First-principles data

According to PBEsol on r2SCAN geometries, dissolved Cr in Ru2Al3 in I4/mmm (rich limits set by the pure elements or spontaneous vacancies, ignoring other compounds) (remark: the same calculation in r2SCAN missed its lab check; this route is in doubt) has a Q (V_Ru mechanism, equilibrium, Ru-rich, from the most stable site) of 6.50 eV, an equilibrium E<sub>a</sub> for Al-vacancy-assisted diffusion from the ground-state site, Ru-rich of 2.63 eV, an equilibrium E<sub>a</sub> for Ru-vacancy-assisted diffusion from the ground-state site, Al-rich of 3.83 eV and a Q (V_Al mechanism, equilibrium, Al-rich, from the most stable site) of 5.55 eV.